| formula | space group | system | method | remark | mean electron effective mass [m_e] |
|---|---|---|---|---|---|
| monoclinic HfMg4O8Sn | C2/m, No. 12 | - | rVV10 | - | 0.35 |
| rhombohedral ordered Mg0.5Cd0.5S | R3m, No. 160 | +1% biaxial strain in the (0001) plane | PBEsol | - | 0.18 |
| monoclinic ordered MoS0.75SeTe0.25 | Pm, No. 6 | - | GFN1-xTB (tight binding) | doubtful: it relaxed to a cell whose proportions differ from the given one's by over 8% | 0.99 |
| monoclinic O7Sc2SiTi | Cm, No. 8 | +1% uniaxial strain along [100], other dimensions held | optB88-vdW | doubtful | 3.07 |